monoclinic Co3Fe2Pt4Mn (space group #10) by N12 (remark: doubtful: it includes the strain energy of another functional's geometry) => formation energy -0.1 eV per atom
TaO2F (space group Ima2), W substituting for Ta, 1 in 8 by PBEsol (remark: doubtful: the moment doesn't fit the electron count, so bands are partly filled on this k-mesh) => net spin moment of the cell 0.606 μB, largest spin moment on one atom 0.111 μB
rhombohedral SnFeLa2O6 (11-20) surface (space group #148), 5.8 Å slab by HSE06 (remark: not the ground state) => net magnetic moment 0.4 μB per atom
CoNi3Pt4 (space group P1) by EAM (force field) => bulk modulus 218 GPa